DFT results

Ti2MoGe2 [P4/mbm] by HSE12 -> density of states within about 0.2 eV of the Fermi level 0.234 states/eV per atom